optB88-vdW//r2SCAN+rVV10 predicts that the reaction [C6H6N]* + Ta(NMe2)5 → NMe2* + [C6H6N]Ta(NMe2)4* (Ta(NMe2)5 = pentakis(dimethylamido)tantalum) at a full inhibitor layer of aniline (bound by aniline → C6H6N* + ½ H2; 2.7 per nm²), less one molecule per cell, on bare tungsten(110) (1.48 nm² cell) (remark: not checked against measurements) has an adsorbed-product state energy with respect to the isolated reactants of -0.89 eV.
transition-state theory on HSE06-D3(BJ)//r2SCAN+rVV10 predicts that the reaction O-H* + MoCl5 → O-MoCl4* + HCl at a full inhibitor layer of (dimethylamino)trimethylsilane (bound by SiMe3(NMe2) + H* → SiC3H9* + C2H7N; 2.7 per nm²) on native oxide of molybdenum, modeled as amorphous MoO3 with 4.1 OH per nm² (1.46 nm² cell, gas at 10 Pa) (remark: not checked against measurements; a surface atom is drawn up, over an unknown barrier; from a constrained structure, not a true saddle; its electronic state is in doubt; may be too low, as electrons probably enter the slab's coarsely sampled conduction band; one patch of a glass that a learned potential made; the true top may be higher; with estimated vibrations) has a base-10 logarithm of the reactive sticking coefficient, 400 °C of -2.1.
r2SCAN+rVV10 predicts that the reaction [C7H5O2]* + HfCl4 → Cl* + [C7H5O2]HfCl3 at a full inhibitor layer of benzoic acid (bound by PhCOOH + OH* → C7H5O2* + H2O; 3.4 per nm²) on amorphous SiO2 with 4.1 OH per 100 Å² of surface (1.45 nm² cell) (remark: not checked against measurements; an unconfirmed saddle; one patch of a glass that a learned potential made; the slab has a lower form) has a transition-state level, with the zero of energy at the separated reactants of 0.29 eV and a reaction barrier from the adsorbed state of 1.30 eV.
transition-state theory on optB88-vdW//r2SCAN+rVV10 predicts that bis(ethylcyclopentadienyl)ruthenium adsorbed on a full inhibitor layer of benzaldehyde (bound by benzaldehyde → benzaldehyde*; 2.2 per nm²), less one molecule per cell, on bare TiN(100) (1.78 nm² cell, gas at 10 Pa) (remark: not checked against measurements; with estimated vibrations) has a log10 of the equilibrium fractional coverage by the intact molecule at 250 °C, ignoring reactions of 0.0.
rev-vdW-DF2//r2SCAN+rVV10 predicts that MoO2Cl2 adsorbed on a full inhibitor layer of pinacolborane (bound by HBpin → BC6H12O2* + ½ H2; 2.6 per nm²) on bare Mo(110) (1.54 nm² cell) (remark: not checked against measurements; its electronic state is in doubt; the adsorbed precursor is ionized, so this holds only at about one per cell) has a ΔE_ads for the molecularly adsorbed state (negative = stable) of -0.92 eV.
optB88-vdW//r2SCAN+rVV10 gives the reaction O-[C4H12NSi]* + Hf(OiPr)4 → O-Hf(OiPr)3* + [C4H12NSi]OiPr (Hf(OiPr)4 = tetraisopropoxohafnium) at a full inhibitor layer of bis(dimethylamino)dimethylsilane (bound by SiMe2(NMe2)2 + H* → SiC4H12N* + C2H7N; 1.7 per nm²) on amorphous HfO2 with 6.7 OH per nm² (1.19 nm² cell) (remark: not checked against measurements; one patch of a glass that a learned potential made) a transition-state level, with the zero of energy at the separated reactants of 0.65 eV, an adsorbed-product state energy with respect to the isolated reactants of -1.30 eV and a ΔE, separated reactants → separated products of -0.38 eV.
HSE06-D3(BJ)//r2SCAN+rVV10 predicts that the reaction Mo(cht)(CO)3 → Mo(cht)(CO)2* + CO (Mo(cht)(CO)3 = tricarbonyl(cycloheptatriene)molybdenum) on W native oxide, modeled as a-WO3 with 4.1 OH/nm² (1.46 nm² cell) (remark: r2SCAN+rVV10 missed its lab check on barriers; a structure isn't fully relaxed; one patch of a glass that a learned potential made; the path was followed in a higher electronic state) has a reaction barrier from the adsorbed state of 1.66 eV and a transition-state level, with the zero of energy at the separated reactants of 0.82 eV.
optB88-vdW//r2SCAN+rVV10 predicts that the reaction N-H* + Hf(MeCp)2Me(OMe) → N-Hf(MeCp)2(OMe)* + CH4 (Hf(MeCp)2Me(OMe) = methoxo(methyl)bis(methylcyclopentadienyl)hafnium) on Si(100)-(2×1), with one NH2 and one H on each dimer, and every NH2 on the same side of the row (1.18 nm² cell) (remark: r2SCAN+rVV10 missed its lab check on barriers) has a transition-state level, with the zero of energy at the separated reactants of 0.10 eV.
r2SCAN+rVV10 predicts that the reaction Hf(MeCp)2Me2 → C14H19Hf* + H* (by C-H scission; Hf(MeCp)2Me2 = dimethylbis(methylcyclopentadienyl)hafnium) at a full inhibitor layer of butanethiol (bound by BuSH → C4H9S* + ½ H2; 5.7 per nm²), less one molecule per cell, on bare ruthenium(0001) (1.57 nm² cell) has a q_Bader of the reacting Ru atom at the transition state of 0.08 e, a q_Bader of the reacting C atom at the transition state of -0.13 e and a q_Bader of the reacting H atom at the transition state of -0.05 e.
r2SCAN+rVV10 predicts that the reaction C4H11O3Si* → C4H9* + H2O3Si* at a full inhibitor layer of butyltrihydroxysilane (bound by Si(nBu)(OH)3 → SiC4H11O3* + ½ H2; 5.4 per nm²) on bare copper(111) (1.48 nm² cell) (remark: this method missed its lab check on layers' densities and losses; the reference surface relaxed to a lower form) has an activation energy Ea of 2.95 eV.
transition-state theory on optB88-vdW//r2SCAN+rVV10 gives the reaction [C6H6N]* + GaCl3 → Cl* + [C6H6N]GaCl2 at a full inhibitor layer of aniline (bound by aniline + OH* → C6H6N* + H2O; 4.5 per nm²), less one molecule per cell, on amorphous Al2O3 with 7.2 OH per 100 Å² of surface (1.11 nm² cell, gas at 10 Pa) (remark: not checked against measurements; from a constrained structure, not a true saddle; one patch of a glass that a learned potential made; the slab has a lower form; with estimated vibrations) a log10 of the net turnover frequency in s⁻¹ at 150 °C, neglecting competing reactions of -0.5, a log10 of the net turnover frequency in s⁻¹ at 250 °C, neglecting competing reactions of 1.3 and a log10 of the net turnover frequency in s⁻¹ at 350 °C, neglecting competing reactions of 1.3.
transition-state theory on optB88-vdW//r2SCAN+rVV10 (no better than guessing on published processes) gives the initial uptake of tris(cyclopentadienyl)lanthanum with no inhibitor on pair of bare W(110) and, as its reference, amorphous HfO2 with 6.7 OH/nm² (precursor at 10 Pa) (remark: r2SCAN+rVV10 missed its lab check on sticking probabilities; first steps on ideal surfaces, not a film's selectivity; one patch of a glass that a learned potential made; this approach missed its lab check on selectivity; uptake on W(110) may be too high) a log10[uptake rate on W(110) / uptake rate on HfO2] at 150 °C of 0.0, a log10[uptake rate on W(110) / uptake rate on HfO2] at 250 °C of 0.0 and a log10[uptake rate on W(110) / uptake rate on HfO2] at 350 °C of 0.0.